First-principles data

## ScHf3Be4Ge4 (P-6m2)
DFT-PBEsol results
volume: 14.6 Å³/atom

## Al5Se8 (P-4)
r2SCAN+rVV10 results
energy of formation: -0.86 eV/atom

## Sc3CoRu3In (R-3m), gap: HSE06, wavelength: 365, period: 100, width: 30, height: 150
r2SCAN, with independent particles results
film's refractive index n at 365 nm: 3.35
film's extinction coefficient k at 365 nm: 2.65

## half-Heusler MgAgAs
Meep, on r2SCAN results
wire-grid extinction ratio at 365 nm: 53.6 dB
wire-grid transmittance at 365 nm: 58 %

## NiCo2(AsO4)2 (C2/m)
r2SCAN+U results
shear modulus: 67 GPa
Young's modulus: 176 GPa

## BaLaNb2O3N3 (Pc), (001) surface
DFT (r2SCAN) results
surface energy: 1.45 J/m2

## MoB (I41/amd)
r2SCAN, from the Fermi surface results
mean plasma frequency: 5.56 eV

## Ag3Zn5Al3 (R3m)
DFT (r2SCAN) results
calculated band gap: 0.00 eV

## Zn3BeS4 (Pmn21)
DFT (r2SCAN) results
energy of formation: -1.03 eV/atom

## LiLuO2 (R-3m)
hybrid DFT (HSE06) results
calculated band gap: 6.10 eV

## Cs3GaO3 (P21/c)
DFT (r2SCAN) results
calculated band gap: 3.15 eV

## Al4SbAs3 (Pmn21), (010) surface
r2SCAN+rVV10 results
surface energy: 0.79 J/m2

## Y3BO (C2/m)
DFT-PBEsol results
volume: 19.3 Å³/atom

## ScMg4Ag3In2 (P4/mmm)
DFT (r2SCAN) results
density: 5.86 g/cm³
energy above competing phases: 39 meV/atom
cohesive energy: 2.69 eV/atom
states at Fermi level: 0.33 per eV per atom

## CsAu3 (R-3m)
r2SCAN, for the best-conducting or the mean polarisation results
photon energy at which transitions between bands give an ε2 of 1 for the best-conducting or the mean polarisation: 1.02 eV

## Hf2Ge3 (Pmmn), start: r²SCAN
G0W0 from r2SCAN results
lifetime of electrons at 2 eV by G0W0: 12.9 fs
inelastic mean free path of electrons at 2 eV by G0W0: 6.0 nm
lifetime of holes at 2 eV by G0W0: 12.5 fs
inelastic mean free path of holes at 2 eV by G0W0: 5.4 nm
inelastic mean free path of electrons at 5 eV by G0W0: 1.0 nm

## pyrite-type SiP2
DFT (r2SCAN) results
net moment: 0.00 μB/atom

## RhPdAl2 (Fm-3m), (331) surface
DFT-PBEsol results
surface energy: 1.67 J/m2

## CaO2 (I4/mmm), gap: own, wavelength: 589, thickness: 500
r2SCAN with independent particles and r2SCANh's gap results
spread of the onset of absorption between polarisations: 0.14 eV
absorption coefficient at 589 nm: 0.00 per μm
limiting solar efficiency of a film 500 nm thick: 0.0 %
electronic permittivity by independent particles: 3.19
Abbe number: 45.3

## YMg2SbO6 (C2/m)
DFT (r2SCAN) results
volume: 12.8 Å³/atom

## Ti2Ir4BeZn (R-3m)
DFT (r2SCAN) results
calculated band gap: 0.00 eV

## CaCo2GeO6 (R-3)
r2SCAN+rVV10 results
net moment: 0.00 μB/atom

## BaOs2As2 (I4/mmm)
revTPSS results
volume: 21.1 Å³/atom

## Sc2MoO6 (P2/c)
r2SCAN+U results
density: 4.80 g/cm³
energy above competing phases: 23 meV/atom